{"compound": "C16H36Ag2N4O5", "space_group": "C2", "method": "r2SCAN+rVV10", "electric field gradient Vzz at Ag [×10²¹ V/m²]": -20.8, "η of the EFG at Ag": 0.66}
{"compound": "Cs2Li2SiS4", "space_group": "P-1", "method": "r2SCAN+rVV10", "electric field gradient Vzz at Si [×10²¹ V/m²]": -1.86, "η of the EFG at Si": 0.49}